Formula; Symmetry; Case; Theory; Remark; Result
amorphous Al2O3 with 7.2 OH per nm²; -; "Mo(CO)6 adsorbed on a full inhibitor layer of hexafluoroacetylacetone (enol) (bound by Hhfac + OH* → C5HO2F6* + H2O; 2.7 per nm²), 1.11 nm² cell, gas at 10 Pa"; transition-state theory on r2SCAN+rVV10; "not checked against measurements; one patch of a glass that a learned potential made; the slab has a lower form; with estimated vibrations"; log10 θ_mol,eq (fractional, non-reactive) at 250 °C -8.1
methylated a-SiO2 slab modeling SiOCH, bearing 2.8 Si-CH3 groups and 1.4 OH groups per nm²; -; 1,3-diisopropylimidazol-2-ylidene adsorbed, 1.45 nm² cell; transition-state theory on ωB97M-V//r2SCAN+rVV10; "not checked against measurements; one patch of a glass that a learned potential made; the slab may have a lower form"; "Arrhenius activation energy for molecular desorption (250 °C) 0.82 eV; log10 of the rate coefficient for molecular desorption in s⁻¹ at 150 °C 8.8; log10 of the rate coefficient for molecular desorption in s⁻¹ at 250 °C 10.7; log10 of the rate coefficient for molecular desorption in s⁻¹ at 350 °C 12.0; log10 of the rate coefficient for molecular desorption in s⁻¹ at 450 °C 12.8"
reaction Al(CH3)3(g) + RuO4(g) → RuAl(s) + 3/2 C2H6(g) + 2 O2(g); -; -; RPBE//rev-vdW-DF2; this method missed its lab check, putting depositions too far uphill; "electronic contribution to the reaction energy 1.33 eV; thermodynamic driving force as ΔG of reaction at 200 °C, each gas at 1 bar 0.73 eV; thermodynamic driving force as ΔG of reaction at 300 °C, each gas at 1 bar 0.58 eV; thermodynamic driving force as ΔG of reaction at 400 °C, each gas at 1 bar 0.44 eV"
w-GaN:Y with Y at 8.33% of cation sites; -; (0001) film at +2% biaxial strain, one quasi-random Ga44Y4N48 cell, uniform polarization reversal through the layered hexagonal structure; r2SCAN meta-GGA; not checked against measurements; "energy barrier for polarization reversal 416.7 meV per formula unit; energy of the switched state relative to the initial state, with the dopant sites unchanged 0.4 meV per formula unit"
second transition state in the aqueous cleavage of the Sn-O bond of Sn(OH)3-OSi(OH)3 (a cluster model of a silicate of Sn) by HCl; -; "3 further explicit waters, etchant at 1 mol/L, its parts already together, a path on which the metal first binds the new group; at this point: 2 H transfers"; B3LYP-D4/C-PCM; -; "internuclear distance of the scissile Sn–O bond to the leaving group 2.171 Å; magnitude of the imaginary vibrational frequency 567 cm⁻¹"
Al(C2H5)(acac) adsorbed on Al/Sc-terminated Al3Sc(111); -; acac: acetylacetonate; rev-vdW-DF2; -; "shortest bond from adsorbate Al to surface Al 2.60 Å; d(Al_ads–Sc_surf), shortest 2.94 Å; d(C_ads–Al_surf), shortest 2.16 Å; d(C_ads–Sc_surf), shortest 2.63 Å; d(O_ads–Al_surf), shortest 1.92 Å; d(O_ads–Sc_surf), shortest 2.35 Å"
otherwise H-covered Si(110); -; "reaction AsH3(g) → AsH2* + H* (dissociative adsorption; AsH2 goes to the Si atom and H to the Ge atom) at two bonded surface atoms (bare Si and bare Ge), 1.25 nm² cell"; HSE06-D3(BJ)//r2SCAN+rVV10 with a ωB97M-V cluster correction; r2SCAN+rVV10 missed its lab check on barriers; "activation energy with respect to the adsorbed reactant 0.84 eV; TS energy vs. separated reactants -0.03 eV; reverse barrier 2.19 eV"
a free-standing (100) film of 6 cation layers cut from polar orthorhombic (Pca21) HfO2; -; polar axis c, with 2 H2O taken up on each face per 25 Å² cell; HSE06 on r2SCAN+rVV10 geometries; the same calculation in r2SCAN+rVV10 missed its lab check; "surface energy γ (mean of both faces, relative to the crystal and free H2O at 0 K) 0.02 J m-2; energy of adsorption on the initially bare film, per H2O (negative when energetically favoured) -1.187 eV"
reaction CH2CC* + O* → CHCC* + OH* on the Ru(10-11) surface; -; -; rev-vdW-DF2; -; "stretched C-H bond length in the TS geometry (bond breaking) 1.41 Å; transition-state H–O distance for the bond being formed 1.28 Å; rigid-slab imaginary frequency at the first-order saddle point, given as a positive number 1602 cm⁻¹; net charge on the adsorbate at the saddle point (Bader partitioning) -1.48 e; ΔE_ZPE‡ for the forward reaction -0.18 eV"
ZnTe; F-43m, No. 216; zinc-site arsenic (As_Zn); HSE06 hybrid DFT; a charge may not be stable; "ZPL (h⁺ capture at q = 0) 1.26 eV; lattice reorganization energy λ (h⁺ capture, initial q = 0) 0.74 eV; avg. phonon energy (h⁺ capture at q = 0) 11 meV; HR factor S, lower limit (h⁺ capture, charge state 0) 70.0; classical activation energy for non-radiative capture of a hole by the defect with charge 0 0.09 eV; Eem (radiative h⁺ capture, initial charge 0) 0.52 eV"
interstitial H at the Σ5 (310)[001] symmetric tilt grain boundary in fluorite CoSi2; -; one solute atom per 0.89 nm²; r2SCAN meta-GGA; "not checked against measurements; the host has moments that may be an artifact; the fracture surfaces are metastable"; "effect of solute on work of separation, per solute atom, Rice-Wang (positive = cohesion-enhancing, negative = embrittling), ground-state solute site on either fracture surface -0.63 eV; change in work of separation per unit area (solute at its most stable site on either fracture surface) -0.11 J m-2; E(solute at its most stable site on either fracture surface) − E(solute on an interstitial site in bulk CoSi2) -1.46 eV"
Nb; Im-3m, No. 229; unsupported Ø 0.49 nm nanowire with [111] axial orientation, made, 3 atoms per repeat, 300 K, current along the wire; PBEsol on rescaled r2SCAN geometries; "not checked against measurements; functionals differ widely on its moments"; "ballistic conductance 4.48 G₀; G_ballistic/A 1.86 ×10¹⁵ S/m²; ballistic conductance per unit area relative to bulk 0.968; fraction of bulk conductivity at the same constant scattering time 0.774"